r2SCAN+rVV10 run on EuPbI4 (P2/m) finished: energy of formation = -1.29 eV/atom
r2SCAN+rVV10 run on zirconium trichloride (C2/m) finished: energy of formation = -2.11 eV/atom; vs experiment: ZrCl3 (phase not stated): formation enthalpy = -171 kcal/mol (298 K)
r2SCAN meta-GGA run on MnAg6Se4 (I-42m) finished: energy of formation = -0.23 eV/atom
r2SCAN meta-GGA run on W2ErLiO8 (P2/c) finished: energy of formation = -2.77 eV/atom
r2SCAN+rVV10 run on PbThCl14 (P1) finished: energy of formation = -1.08 eV/atom
r2SCAN+rVV10 run on NiGeS3 (C2/m) finished: energy of formation = -0.41 eV/atom
r2SCAN meta-GGA run on BaNiIn2 (Cmcm) finished: energy of formation = -0.40 eV/atom
r2SCAN+rVV10 run on C16H8O8Th (C2/c) finished: energy of formation = -0.73 eV/atom